When an O atom (neighbours Ga at 1.81 Å (which has 2 O), Zn at 1.95 Å (4 O), Zn at 1.96 Å (4 O); 2.84 Å from the defect) at an O vacancy holding one H (charge -1; as H on metal; the missing O was bonded to 2 Ga and 1 Zn; nearest metals Ga at 1.7 Å, Ga at 1.8 Å, Zn at 3.1 Å, Zn at 3.3 Å and In at 3.4 Å) in a-InGaZnO<sub>4</sub> at a low density of 5.24 g/cm³ is calculated with HSE06 ΔSCF on r²SCAN geometries (remark: not checked against measurements; a learned potential made the glass; metals trap two of the electrons, and in HSE06 such forms are almost never as stable as charge +1; without the cell's charged background, about 0.2 eV higher per unit of positive charge), the O 1s XPS binding energy shift vs. the mean over O atoms in the defect-free film is -0.40 eV.

We ran r²SCAN ΔSCF on r²SCAN+rVV10 geometries on an O atom (in C3H9AlNO; bonded to C and Al; accepting an H bond from O) of the adsorbed product of the step O-AlMe(OiPr)* + NH3 → O-Al(NH2)(OiPr)* + CH4 (earlier: AlMe2(OiPr) monomer binds at O-H and loses Me as CH4) on hydroxylated α-cristobalite SiO<sub>2</sub>(101) (single silanols, 4.9 OH/nm²) (coverage 0.61 per nm²) (remark: not checked against measurements; the product may have lower forms) and found that its shift in oxygen 1s binding energy from that of oxygen bonded to carbon and aluminum in dimethylaluminium isopropoxide vapour is 0.11 eV, its initial-state part of the O 1s shift (relative to O bonded to C and Al in gaseous AlMe2(OiPr)) is 0.72 eV and its final-state (screening) part of the O 1s shift (relative to O bonded to C and Al in gaseous AlMe2(OiPr)) is -0.61 eV.